La on Hf's site in a stack of amorphous HfO2 between TiN(001) electrodes with 5.2 more O per nm², 2.9 Å from the outermost atomic plane of the electrode at interface 1, coordinated by 1 N and 7 O, 8.6×10¹³ cm⁻² / LAK (remark: one site in one model) / Bader electron transfer from the defect to the electrode -0.40 / QTAIM atomic charge of La 2.21 e
an O vacancy in a stack of monoclinic HfO2(010) between W(110) electrodes, 4.4 Å from the electrode's outer plane at interface 2, in the monoclinic HfO2, at a site bonded to 3 Hf, 9.4×10¹³ per cm² / DFT-r2SCAN (remark: one site in one model; only metastable here) / Bader electron transfer from the defect to the electrode 0.47 / smallest Hf-Hf separation across the vacancy 3.59 Å